Computed values

When hexagonal niobium monosulfide (NbS) [P-6m2, No. 187] ((10-11) single crystal, transport along [-12-10], fully diffuse surface scattering (p = 0)) is calculated with r2SCAN + a Boltzmann size-effect model (remark: not checked against measurements; its bulk resistivity comes from a calculation that missed its lab check), the electrical resistivity as a 5 nm thin film at 295 K is 33.3 μΩ-cm, the electrical resistivity as a 10 nm thin film at 295 K is 28.0 μΩ-cm and the electrical resistivity as a 20 nm thin film at 295 K is 25.5 μΩ-cm.
When orthorhombic nickel monoboride (NiB) [Cmcm, No. 63] (monocrystalline with (011) top facet, current flow in the plane of that facet and normal to [100], zero surface specularity) is calculated with r2SCAN + a Boltzmann size-effect model (remark: not checked against measurements; its bulk resistivity comes from a calculation that missed its lab check), the electrical resistivity as a 5 nm thin film at 295 K is 20.0 μΩ-cm, the electrical resistivity as a 10 nm thin film at 295 K is 14.9 μΩ-cm and the electrical resistivity as a 20 nm thin film at 295 K is 12.1 μΩ-cm.